| Compound | System | Method | Remark | Result |
|---|---|---|---|---|
| gas-phase reaction SeCl(OtBu) → SeCl + OtBu | - | r2SCAN-D4//PBE0-D3(BJ) | not checked against measurements | bond-breaking enthalpy at 298 K 223.1 kJ/mol |
| gas-phase reaction W(CO)5(thf) → W(CO)5 + THF | thf: tetrahydrofuran | CCSD(T)//PBE0-D3(BJ) | - | bond-breaking enthalpy at 298 K 124.7 kJ/mol |
| gas-phase reaction Cu(OMe) → Cu + OMe | - | ωB97M-V//PBE0-D3(BJ) | not checked against measurements | bond-breaking enthalpy at 298 K 242.9 kJ/mol; reaction Gibbs energy, Δ$_{r}$G, at T = 298 K and p = 1 bar 209 kJ/mol; reaction Gibbs energy, Δ$_{r}$G, at T = 500 K and p = 1 bar 185 kJ/mol; reaction Gibbs energy, Δ$_{r}$G, at T = 700 K and p = 1 bar 162 kJ/mol |
| the gas-phase reaction Hf(OiPr)4 → Hf(OiPr)3 + OiPr | - | PBE0-D3(BJ) | not checked against measurements | bond-breaking enthalpy at 298 K 477.4 kJ/mol; reaction entropy ΔS$_{r}$ (298 K, 1 bar) 201 J/(mol K) |
| gas-phase reaction B(NMe2)(OiPr)2 → B(NMe2)(OiPr) + OiPr | - | r2SCAN-D4//PBE0-D3(BJ) | not checked against measurements | bond-breaking enthalpy at 298 K 499.6 kJ/mol |
| gas-phase reaction WF6(thf) → WF6 + THF | thf: tetrahydrofuran | r2SCAN-D4//PBE0-D3(BJ) | this method missed its lab check | bond-breaking enthalpy at 298 K 21.2 kJ/mol |
| gas-phase reaction GeF4(thf) → GeF4 + THF | thf: tetrahydrofuran | CCSD(T)//PBE0-D3(BJ) | not checked against measurements | bond-breaking enthalpy at 298 K 55.1 kJ/mol |
| gas-phase reaction Ge(NHMe)4 → Ge(NHMe)3 + NHMe | - | PBE0-D3(BJ) | not checked against measurements | bond-breaking enthalpy at 298 K 315.5 kJ/mol; reaction entropy ΔS$_{r}$ (298 K, 1 bar) 190 J/(mol K) |